We ran r2SCAN with a full core hole on an O atom (of a hydroxyl; neighbours In at 2.19 Å (which has 6 O), In at 2.20 Å (6 O); H at 0.965 Å; 0.97 Å from the defect) at interstitial H (charge +1; as a hydroxyl; nearest metals In at 2.7 Å, In at 2.7 Å, Ga at 2.9 Å, In at 3.6 Å and Ga at 4.0 Å) in amorphous InGaZnO4 of low density (5.53 g/cm³) (remark: such values missed their lab check; a learned potential made the glass) and found that its shift in the O K-edge absorption threshold with respect to the same atom without the defect is 1.45 eV and its shift in the center of gravity of the O K-edge absorption relative to the same atom without the defect is 0.77 eV.
When an O atom (of a hydroxyl; neighbours Zn at 2.05 Å (which has 4 O), Zn at 2.09 Å (4 O), Zn at 2.13 Å (5 O); H at 0.968 Å; 0.97 Å from the defect) at interstitial H (charge +1; as a hydroxyl; nearest metals Zn at 2.3 Å, Zn at 2.4 Å, Zn at 2.5 Å, Zn at 2.6 Å and Zn at 2.7 Å) in In-Zn-O in the amorphous phase (In:Zn at. ratio 1:3) is calculated with LAK with a full core hole on r2SCAN geometries (remark: such values missed their lab check; a learned potential made the glass), the shift in the O K-edge absorption threshold with respect to the same atom without the defect is 1.64 eV and the shift in the center of gravity of the O K-edge absorption relative to the same atom without the defect is 0.66 eV.
When an O atom (of a hydroxyl; neighbours Zn at 2.02 Å (which has 4 O), Zn at 2.05 Å (4 O), In at 2.30 Å (6 O); H at 0.993 Å; 0.99 Å from the defect) at interstitial H (charge +1; as a hydroxyl; nearest metals Zn at 2.3 Å, Zn at 2.4 Å, In at 2.7 Å, In at 2.8 Å and Ga at 2.9 Å) in amorphous In-Ga-Zn oxide (In:Ga:Zn = 4:2:3) is calculated with LAK with a full core hole on r2SCAN geometries (remark: such values missed their lab check; a learned potential made the glass; the structure isn't a minimum in HSE06; includes a lasting rearrangement of the glass), the shift in the O K-edge absorption threshold with respect to the same atom without the defect is 1.75 eV and the shift in the center of gravity of the O K-edge absorption relative to the same atom without the defect is 1.07 eV.
When an O atom (of a hydroxyl; neighbours Zn at 2.02 Å (which has 4 O), In at 2.13 Å (5 O), In at 2.38 Å (5 O); H at 0.970 Å; 0.97 Å from the defect) at interstitial H (charge +1; as a hydroxyl; nearest metals Zn at 2.5 Å, In at 2.5 Å, Zn at 2.7 Å, In at 2.8 Å and Ga at 3.5 Å) in amorphous 3:1:2 indium-gallium-zinc oxide is calculated with r2SCAN with half a core hole (remark: such values missed their lab check; a learned potential made the glass; includes a lasting rearrangement of the glass), the shift in the O K-edge absorption threshold with respect to the same atom without the defect is 1.87 eV and the shift in the center of gravity of the O K-edge absorption relative to the same atom without the defect is 1.26 eV.
When an O atom (of a hydroxyl; neighbours Zn at 1.96 Å (which has 4 O), In at 2.20 Å (6 O), In at 2.63 Å (6 O); H at 0.997 Å; 1.0 Å from the defect) at interstitial H (charge +1; as a hydroxyl; nearest metals Zn at 2.4 Å, In at 2.5 Å, In at 2.8 Å, In at 3.0 Å and In at 3.1 Å) in amorphous 5:1:3 indium-gallium-zinc oxide is calculated with LAK with a full core hole on r2SCAN geometries (remark: such values missed their lab check; a learned potential made the glass), the shift in the O K-edge absorption threshold with respect to the same atom without the defect is 1.99 eV and the shift in the center of gravity of the O K-edge absorption relative to the same atom without the defect is 0.91 eV.
We ran LAK with a full core hole on r2SCAN geometries on an O atom (neighbours Ga at 1.88 Å (which has 4 O), Zn at 2.04 Å (3 O), In at 2.12 Å (5 O), Zn at 2.15 Å (5 O); 2.56 Å from the defect) at an O vacancy (charge 0; the missing O was bonded to 2 In and 2 Zn; nearest metals In at 1.8 Å, Zn at 2.0 Å, Zn at 2.1 Å, In at 2.4 Å and Zn at 3.2 Å) in amorphous 3:1:1 indium-gallium-zinc oxide (remark: such values missed their lab check; a learned potential made the glass) and found that its shift in the O K-edge absorption threshold with respect to the same atom without the defect is -0.81 eV and its shift in the center of gravity of the O K-edge absorption relative to the same atom without the defect is -0.18 eV.
When an O atom (of a hydroxyl; neighbours In at 2.20 Å (which has 5 O), In at 2.21 Å (5 O), In at 2.62 Å (6 O); H at 0.995 Å; 1.0 Å from the defect) at interstitial H (charge +1; as a hydroxyl; nearest metals In at 2.6 Å, In at 2.7 Å, In at 2.8 Å, In at 2.9 Å and In at 3.1 Å) in a-In2O3 is calculated with r2SCAN with half a core hole (remark: such values missed their lab check; a learned potential made the glass), the shift in the O K-edge absorption threshold with respect to the same atom without the defect is 2.28 eV and the shift in the center of gravity of the O K-edge absorption relative to the same atom without the defect is 1.57 eV.
When an O atom (neighbours In at 2.09 Å (which has 5 O), In at 2.15 Å (5 O), In at 2.31 Å (5 O), In at 2.51 Å (5 O); 2.47 Å from the defect) at an O vacancy (charge +2; the missing O was bonded to 4 In; nearest metals In at 2.2 Å, In at 2.5 Å, In at 2.6 Å, In at 2.6 Å and In at 3.7 Å) in amorphous In-Ga-Zn oxide (In:Ga:Zn = 10:1:1) is calculated with LAK with a full core hole on r2SCAN geometries (remark: such values missed their lab check; a learned potential made the glass), the shift in the O K-edge absorption threshold with respect to the same atom without the defect is -0.27 eV and the shift in the center of gravity of the O K-edge absorption relative to the same atom without the defect is -0.19 eV.